Compound	Space group	Theory	Remark	Calculated band-gap energy [eV]
Co3O6Y	#12	r²SCAN+U	-	2.83
AgCs2H6Ir	#164	hybrid DFT (HSE06)	-	4.29
Cl6INb3Te	#156	hybrid DFT (HSE06)	-	1.57
β-KSiH3	Pnma	hybrid DFT (HSE06)	-	3.24
Ca3IK3O8	#166	hybrid DFT (HSE06)	-	2.29
Na3Mn2HfS6	C2/m	hybrid DFT (HSE06)	-	0.00
ErGa2Ni	#63	DFT (r2SCAN)	4f levels left out	0.00
Ga2Se4Sn	#66	r²SCAN+rVV10	-	1.62